Simulation summary

When V2Os3Si2 (R3m) is calculated with r2SCAN meta-GGA, the nearest neighbours (V–Os) is 2.41 Å and the nearest neighbours (Os–Si) is 2.44 Å.